Computed values

formula, symmetry, functional, result, lab value
PdLiAs, F-43m, DFT (r2SCAN), density 6.29 g/cm³; cohesive energy 3.33 eV/atom; states at Fermi level 0.481 per eV per atom, -
MgBi2GeO6, R3, DFT (r2SCAN), density 8.40 g/cm³; energy above competing phases 49 meV/atom; cohesive energy 4.51 eV/atom, -
CsSbP2S6, P21, DFT (r2SCAN), density 2.99 g/cm³; energy above competing phases -18 meV/atom; cohesive energy 3.37 eV/atom, -
Al2CO, Pmc21, DFT (r2SCAN), density 3.07 g/cm³; energy above competing phases 74 meV/atom; cohesive energy 5.84 eV/atom, "Al2CO (wurtzite type, P63mc): density 3.09 g/cm³ (X-ray density, x-ray diffraction)"
AlGeTe, R-3m, r2SCAN+rVV10, density 4.47 g/cm³; energy above competing phases -36 meV/atom; cohesive energy 3.77 eV/atom, -
WKRbO4, Cm, DFT (r2SCAN), density 4.56 g/cm³; energy above competing phases 3 meV/atom; cohesive energy 5.36 eV/atom, -
In6ZnYP8, F-43m, DFT (r2SCAN), density 4.40 g/cm³; energy above competing phases 170 meV/atom; cohesive energy 3.33 eV/atom; states at Fermi level 0.47 per eV per atom, -
ReHfCsO6, Imma, DFT (r2SCAN), density 6.76 g/cm³; energy above competing phases 147 meV/atom; cohesive energy 6.01 eV/atom, -